DFT results

## aluminum nitride (AlN), Os atom occupying an Al lattice site, charge 0, spin 1/2, about Cs symmetry, nucleus: Al with 4 N at 1.85 to 1.89 Å, 3.26 Å from the atom with the most spin, mean of 2 alike
DD-PBE0 on HSE06 geometries results
remark: the isotropic part lacks core polarization
isotropic ²⁷Al HFCC: 31.8 MHz
b(²⁷Al) = (A<sub>∥</sub> − A<sub>iso</sub>)/2: 2.16 MHz

## alpha-aluminum oxide (space group R-3c), Si atom occupying an Al lattice site neighboring a C atom occupying an O lattice site, charge +2, spin 1/2, about C1 symmetry, nucleus: Al with 6 O at 1.83 to 2.01 Å, 2.95 Å from the atom with the most spin
PBEsol on HSE06 geometries results
remark: the isotropic part lacks core polarization
isotropic ²⁷Al HFCC: 19.1 MHz
b(²⁷Al) = (A<sub>∥</sub> − A<sub>iso</sub>)/2: 1.76 MHz